Task: estimate the r²SCAN+SOC result for the Pd2Cu (101) surface (I4/mmm) (13.2 Å thick film).
Answer: vacuum work function 4.77 eV

Q: What does r²SCAN+D3(BJ)-ATM give for the Ca5AuZn4 (110) surface (P4/mmm) (7.6 Å thick film)?
A: The vacuum work function is 3.05 eV.

Task: estimate the PBEsol result for a thin (101)-oriented layer of Zr2Ge (approximately 10 Å thick, with Si on the outermost Ge sites).
Answer: vacuum work function 3.44 eV

Q: What does HSEsol give for the (110) surface of ZrTi2Nb2N5 (I4mm) (6.5 Å film)?
A: The vacuum work function is 2.77 eV.

Q: What does HSE06 give for the LaYRhCu (110) surface (F-43m) (9.9 Å thick film)?
A: The vacuum work function is 2.72 eV.

Task: estimate the HISS result for the (100) surface of Sr4Au2N (I4/mmm) (7.6 Å film).
Answer: vacuum work function 2.49 eV

Q: What does rev-vdW-DF2 give for the CaRuRhC2 (100) surface (I-4m2) (11.1 Å thick film)?
A: The vacuum work function is 4.95 eV.

Task: estimate the PBEsol result for a (0001) film of Rh2Ni3 (about 10 Å thick ({111} on the underlying cubic axes)).
Answer: vacuum work function 5.07 eV

Task: estimate the r2SCAN result for the Sc3CuO (110) surface (Cmcm) (12.5 Å thick film).
Answer: vacuum work function 3.13 eV

Q: What does HISS give for the NiCu2Al (11-20) surface (R3m) (7.9 Å thick film)?
A: The vacuum work function is 4.13 eV.

Q: What does HSE06+D3(BJ) give for a sheet of HfTaSe2Te2 (P2/m) (3 layers) (remark: doubtful)?
A: The vacuum work function is 4.64 eV.

Task: estimate the rev-vdW-DF2 result for the (11-20) surface of Hf6CN2 (P-31m) (5.6 Å film).
Answer: vacuum work function 3.48 eV

Task: estimate the HSE06 result for the Pd5Au (100) surface (Cmmm) (7.8 Å thick film).
Answer: vacuum work function 5.21 eV

Q: What does v2-sregTM give for the BaPd2Al (100) surface (Pmmn) (8.6 Å thick film)?
A: The vacuum work function is 3.10 eV.

Q: What does r2SCAN give for the Ca3AgIn2 (110) surface (P4/mmm) (10.5 Å thick film)?
A: The vacuum work function is 3.02 eV.

Q: What does r²SCAN+D3(BJ)-ATM give for the Ti7Sn4 (10-11) surface (R-3m) (14.3 Å thick film)?
A: The vacuum work function is 3.78 eV.

Task: estimate the vdW-DF2 result for the Sc3Pt2In (101) surface (P4/mmm) (12.6 Å thick film).
Answer: vacuum work function 4.14 eV

Task: estimate the LDA result for the WCr4 (110) surface (I4/m) (13.7 Å thick film).
Answer: vacuum work function 4.14 eV

Q: What does PBEsol give for the (101) surface of Sr2Cu (I4/mcm) (12.9 Å film)?
A: The vacuum work function is 2.57 eV.

Task: estimate the LDA result for a (001) film of Au2Ga5 (about 10 Å thick (on the ordered crystal's own axes), with Ag for the outermost Au).
Answer: vacuum work function 4.38 eV

Q: What does HSE06 give for the (001) surface of LaNiGe2 (Cmcm) (4.2 Å film)?
A: The vacuum work function is 3.77 eV.

Task: estimate the HSE06 result for a thin (110)-oriented layer of Y3ZnGa2 (approximately 10 Å thick, with In on the outermost Ga sites) (remark: doubtful: this k-mesh is coarse for a metal).
Answer: vacuum work function 3.70 eV

Q: What does r2SCAN give for the (110) surface of HfAgCuIn (F-43m) (11.5 Å film)?
A: The vacuum work function is 4.55 eV.

Task: estimate the r²SCAN+SOC result for the Ti4MoN4 (101) surface (I4/m) (10.7 Å thick film).
Answer: vacuum work function 2.98 eV

Q: What does WC give for the CaPtGa2 (010) surface (Cmcm) (15.1 Å thick film)?
A: The vacuum work function is 2.32 eV.

Q: What does PBEsol give for the Ti2Ta2Zn (010) surface (Fmmm) (4.3 Å thick film)?
A: The vacuum work function is 4.28 eV.

Q: What does TASK give for the (100) surface of ScPdCu (Cmcm) (8.5 Å film)?
A: The vacuum work function is 3.69 eV.

Q: What does rMS-RPBEl give for the (110) surface of V2Ir3Al (P4/mmm) (7.9 Å film)?
A: The vacuum work function is 4.76 eV.

Q: What does PBEsol give for the Sc2Co3Al (10-10) surface (P6_3/mmc) (13.0 Å thick film)?
A: The vacuum work function is 3.49 eV.

Task: estimate the HSEsol result for the Fe4Pt3Ni (110) surface (P4/mmm) (7.5 Å thick film) (remark: doubtful: the cells may be in different spin or electronic states, so their differences needn't come from the stated change).
Answer: vacuum work function 4.83 eV

Task: estimate the optPBE-vdW result for the Nb5W2 (100) surface (I4/mmm) (8.0 Å thick film).
Answer: vacuum work function 4.01 eV

Task: estimate the r2SCAN result for the MoNiAs (10-10) surface (P-62m) (20.6 Å thick film).
Answer: vacuum work function 4.24 eV